Computed values

[PET-OMAD-S (machine-learned potential)] Al2GaNP2 (P3m1), (11-20) facet, film 7.3 angstroms in thickness: surface energy = 0.66 J m⁻²
[PET-MAD-S 1.6 (machine-learned potential)] InBNAs (R3m), (11-20) surface, 5.2 Å film: surface energy = 0.88 J m⁻²
[r²SCAN] NiAs-type CrTe (P63/mmc), (11-20) surface, 4.0 Å film (remark: doubtful: it includes the strain energy of another functional's geometry): surface energy = 0.27 J m⁻²
[PBEsol] Hf2TiC3 (P-3m1), (10-10) surface, 5.5 Å film: surface energy = 4.09 J m⁻²
[r²SCAN] ordered Ga0.4In0.6As (R3m), (11-20) facet, film 6.3 angstroms in thickness: surface energy = 0.61 J m⁻²
[PET-OMat-S (machine-learned potential)] rock-salt LiBr, (001) facet, film 10.8 angstroms in thickness: surface energy = 0.09 J m⁻²
[revPBE] Sc2CSe (R-3m), (11-20) facet, film 3.5 angstroms in thickness (remark: doubtful: it includes the strain energy of another functional's geometry): surface energy = 0.93 J m⁻²
[vdW-DF] Ag2CuSn (Pmn21), (100) facet, film 9.2 angstroms in thickness (remark: doubtful: it includes the strain energy of another functional's geometry): surface energy = 0.49 J m⁻²
[PBEsol+D3] InGaAlN3 (P21), (100) facet, film 9.8 angstroms in thickness (remark: doubtful: it includes the strain energy of another functional's geometry): surface energy = 2.20 J m⁻²
[PBEsol] Pt2Ga3 (P-3m1), (0001) facet, film 5.2 angstroms in thickness: surface energy = 1.15 J m⁻²
[PBEsol+D3] trigonal Te, (0001) facet, film 4.0 angstroms in thickness (remark: doubtful: it includes the strain energy of another functional's geometry): surface energy = 0.90 J m⁻²
[LDA (VWN)] W, (111) facet, film 12.9 angstroms in thickness (remark: doubtful: it includes the strain energy of another functional's geometry): surface energy = 4.00 J m⁻²; vs expt.: W (Im-3m): mean surface energy 2.8 J/m² (crystal-vapor)
[revPBE+D3(BJ)] Ba2Bi3 (Immm), (010) facet, film 3.9 angstroms in thickness (remark: doubtful: it includes the strain energy of another functional's geometry): surface energy = 0.69 J m⁻²
[LDA] WCoAl (P3112), (0001) facet, film 10.7 angstroms in thickness: surface energy = 2.08 J m⁻²
[PET-OMat-S (machine-learned potential)] ordered NiGe0.5Si0.5 (Pmn21), (100) facet, film 8.4 angstroms in thickness: surface energy = 1.52 J m⁻²
[PET-MAD-S 1.6 (machine-learned potential)] Cs2SiF6 (Fm-3m), (110) surface, 6.3 Å film: surface energy = 0.21 J m⁻²
[SevenNet-l3i5 (machine-learned potential)] Zr3C2 (R-3c), (0001) surface, 8.0 Å film: surface energy = 0.74 J m⁻²
[PBEsol] CdIn2Se4 (I-42m), (101) facet, film 5.3 angstroms in thickness (remark: doubtful: it includes the strain energy of another functional's geometry): surface energy = 0.47 J m⁻²
[PET-OMat-S (machine-learned potential)] ZrTaN2 (P-3m1), (10-10) facet, film 7.8 angstroms in thickness: surface energy = 1.34 J m⁻²
[r²SCAN] cubic Ba2YTaO6, (110) facet, film 9.0 angstroms in thickness (remark: doubtful: it includes the strain energy of another functional's geometry): surface energy = 1.48 J m⁻²
[PBEsol] YAgSi (P-62m), (10-10) surface, 6.0 Å film: surface energy = 1.68 J m⁻²
[PBEsol] LiCaP (P-62m), (10-10) facet, film 18.0 angstroms in thickness: surface energy = 1.08 J m⁻²
[PBEsol] MnFe2Co2 (Immm), (001) facet, film 6.1 angstroms in thickness (remark: doubtful): surface energy = 3.02 J m⁻²
[PET-OMAD-S (machine-learned potential)] Ge2SiC (R3m), (11-20) facet, film 3.5 angstroms in thickness: surface energy = 0.77 J m⁻²
[EAM (force field)] NiFe (P-6m2), (11-20) facet, film 8.8 angstroms in thickness: surface energy = 1.83 J m⁻²
[PBEsol] ordered Hf0.5Ti0.5O2 (I-4m2), (100) facet, film 3.9 angstroms in thickness: surface energy = 0.73 J m⁻²
[PBEsol] monoclinic NaOH, (010) facet, film 8.4 angstroms in thickness: surface energy = 0.42 J m⁻²
[PBE+D3(BJ)] Si3C (P3m1), (11-20) facet, film 3.4 angstroms in thickness (remark: doubtful: it includes the strain energy of another functional's geometry): surface energy = 0.82 J m⁻²
[PBE] K2NiF4-type Ba2RuO4, (001) facet, film 20.0 angstroms in thickness: surface energy = 0.39 J m⁻²
[PET-OMat-S (machine-learned potential)] Al2NP (P3m1), (11-20) facet, film 5.2 angstroms in thickness: surface energy = 0.68 J m⁻²
[PET-OMAD-S (machine-learned potential)] InAlGaAs3 (C2221), (110) facet, film 16.5 angstroms in thickness: surface energy = 1.10 J m⁻²
[PBE] tetragonal Pt2Si, (101) facet, film 9.9 angstroms in thickness: surface energy = 1.24 J m⁻²